Computed values

BiIn$_{8}$Mg$_{2}$ (P4/mmm, tetragonal); DFT (r2SCAN); states at Fermi level with spin-orbit coupling: 0.40 per eV per atom
MnPd5Cu6 (Immm); DFT (r2SCAN); volume: 13 Å³/atom
Pt$_{2}$RhLa (R$\bar{3}$m, rhombohedral); DFT (r2SCAN); energy of formation: -0.9 eV/atom
ReWZnLaBa$_{3}$O$_{12}$ (R3m, rhombohedral); DFT (r2SCAN); hole mass (in the ab plane): 3.3 m_e; hole mass (along c): 39 m_e
Zn$_{2}$CuBa (R$\bar{3}$m, rhombohedral); DFT (r2SCAN); width of hyperbolic range: 0.00 eV; mean interband ε2 from 800 to 2500 nm: 25
Al$_{6}$Sr$_{4}$O$_{12}$Te sodalite; DFT (r2SCAN); mean Bader charge (Sr): 1.63 e; mean Bader charge (Al): 2.57 e; mean Bader charge (O): -1.70 e; mean Bader charge (Te): -1.50 e
Au$_{2}$Ca$_{3}$Si$_{4}$ (C2/m, monoclinic); DFT (r2SCAN) (remark: metallic, and in good metals electrons carry most of the heat); bulk over shear modulus: 1.83; longitudinal sound speed: 4.88 km/s; transverse sound speed: 2.74 km/s; mean sound speed: 3.05 km/s; Debye temperature: 326 K; minimum lattice thermal conductivity: 0.74 W/(m K)
HoMn2 (P63/mmc); DFT (r2SCAN); energy of formation: -0.1 eV/atom